HISS gives Al5N2P3 in R3m, no. 160 a calculated band gap of 1.17 eV.

HSE06 predicts that wurtzite zinc selenide in P63mc, no. 186 (strained +5.4% in shear between [11-20] and [1-100]) has a calculated band gap of 2.33 eV. As measured, unstrained ZnSe (wurtzite, P63mc) has a band gap of 2.8 eV (300 K, direct).

HSE06 gives CsSiS3 in P-1 a calculated band gap of 3.34 eV.

HSE06 predicts that rock-salt magnesium selenide in Fm-3m, no. 225 (+3% isotropic strain within the (110) plane) has a calculated band gap of 2.36 eV. Experimentally, unstrained MgSe (zinc blende, F-43m) has a band gap of 4.05 eV (300 K).